Calculated properties

HSE06 on r²SCAN geometries predicts that an O atom (bonded to 2 In and 2 Zn at 2.02 to 2.27 Å) in a-InGaZnO4 (sample 5, generated by quenching, no defect introduced) (remark: such values missed their lab check; a learned potential made the glass) has a ¹⁷O quadrupole coupling C_Q (eQV_zz/h) of 2.65 MHz.